## Hf6ZrTiN8 [Cm]
SevenNet-l3i5 (machine-learned potential) results
modulus of rigidity (Hill average): 129.7 GPa
Young's modulus E in the Hill approximation: 336.2 GPa
ω_max(Γ) of the simulation cell: 635.1 cm⁻¹
ΔH_mix relative to Hf3ZrN4 (Imm2) and Hf3TiN4 (Imm2): 3.254 meV per atom
Poisson's ratio (Voigt–Reuss–Hill average): 0.296
polycrystalline longitudinal sound velocity: 6.142 km/s

## HfSnS4 [C2/m], sheet, 3 layers
PBE+D3(BJ) results
cleavage energy Ecl: 0.4 J/m^2

## RuNi (10-10) [R-3m, No. 166], 5.3 Å thick
r2SCAN meta-GGA results
E_vac − EF: 4.7 eV

## petříčekite (CuSe2), (100) face, 7.5 Å thick
r²SCAN+rVV10 results
E_vac − EF: 5.1 eV

## Ba2AgSb (110) [Fm-3m, No. 225], 11.8 Å thick
HSE06@PBE results
ionisation energy: 3.1 eV

## ordered Ge0.125Si0.875 [P-42m, No. 111], biaxially strained by -2.25% in the (001) plane
DFT (PBEsol) results
a-axis lattice constant: 5.335 Å
cell length c: 5.574 Å

## ordered Cd0.5Hg0.5S0.5Te0.5 (11-20) [R3m, No. 160], 6.6 Å thick
PBE+D3 results
E_surf: 0.4 J/m^2

## TiMoAl4 [Amm2, No. 38], Zn_{Al} defect (site 3 of 4), 1 out of 24
r²SCAN+rVV10 results
density of states within about 0.4 eV of the Fermi energy: 0.548 states/eV per atom

## ordered Hf0.25Zr0.75O2 [I-42m, No. 121]
SevenNet-0 (machine-learned potential) results
ΔH_mix relative to HfO2 (P42/nmc) and ZrO2 (P42/nmc): -0.429 meV per atom

## ordered Sb2Te0.75Se0.5S1.75 [Pm, No. 6]
PBE+D3(BJ) results
me*: 0.29 m₀

## WMo2VS8 [Cm, No. 8], v_{Mo}[0] defect (site 1 of 2), 24 atoms per supercell
PBE+D3(BJ) results
average outward displacement of the defect's nearest neighbors: 0.031 Å
largest host-atom relaxation distance: 0.072 Å

## CaCu5-type GdCo5
WC results
remark: not the ground state
density of states within about 0.4 eV of the Fermi energy: 1.502 states/eV per atom
spin polarization near EF: -63.48 %
maximum site-projected spin moment: 6.774 Bohr magnetons

## ScAlO3 [R32, No. 155]
DFT-LDA results
remark: doubtful: it includes the strain energy of another functional's geometry
formation energy per atom: -3.7 eV per atom

## YRu2Si2 [I4/mmm]
rSCAN results
density of states within about 0.4 eV of the Fermi energy: 0.454 states/eV per atom

## BaCa2NBi [P4/mmm, No. 123]
PET-OMAD-S (machine-learned potential) results
cell volume per atom: 27 Å³/atom

## Hg3SeTe2 [P3m1, No. 156]
DFT (PBEsol) results
cell volume per atom: 33 Å³/atom

## MoS2, P_{S} defect in a sheet, 4.17% P-doped
DFT (PBE) results
remark: doubtful
ionisation energy: 5.9 eV

## Cd4SeS2Te [Pm]
DFT (PBE) results
remark: doubtful
hole effective mass mh* harmonically averaged over directions: 0.500 m₀

## Ti5C2N3 [C2/m, No. 12]
DFT-LDA results
remark: doubtful: it includes the strain energy of another functional's geometry
formation energy per atom: -1.7 eV per atom

## ordered Cd0.5Mg0.5Te [P3m1, No. 156], In_{Cd} defect, 11.1% In-doped
DFT (PBE) results
remark: doubtful
net spin magnetic moment per cell: 0.496 Bohr magnetons
maximum site-projected spin moment: 0.108 Bohr magnetons

## MgSiO3 (100) [C2/m, No. 12], 18.8 Å thick
DFT (PBE) results
avg. NN distance rNN: 1.717 Å
slab thickness between the outermost nuclei: 18.41 Å
smallest interatomic separation: 1.605 Å

## ordered HgSe0.5Te0.5 [P3m1, No. 156]
DFT (PBE) results
a-axis lattice constant: 4.572 Å
cell length c: 7.488 Å
ρ: 7.447 g/cm3
avg. NN distance rNN: 2.760 Å
smallest interatomic separation: 2.716 Å

## InSb [Cmcm, No. 63], V_{Sb}[0] defect (next to 6 In), supercell size: 24 atoms, chemical potential limit: Sb-rich
PET-OMat-S (machine-learned potential) results
defect formation energy: 0.6 eV

## ordered Hf0.5Zr0.5N (11-20) [P-6m2, No. 187], 7.9 Å thick
WC results
remark: doubtful: it includes the strain energy of another functional's geometry
E_surf: 2.9 J/m^2